First-principles data

Calculations on Au6SnGe in Pmm2 (-1.6% biaxial strain in the (001) plane) with PBEsol yield an electronic density of states near the Fermi level (within about 0.2 eV) of 0.293 states/eV per atom and a direction-averaged in-plane stress σip (positive for tension) of -1.538 GPa.